Simulation summary

| formula | space group | system | method | remark | calculated energy band gap [eV] |
|---|---|---|---|---|---|
| AgNi2IO6 | R3 | -2% biaxial strain in the (0001) plane | HISS | not the ground state | 3.30 |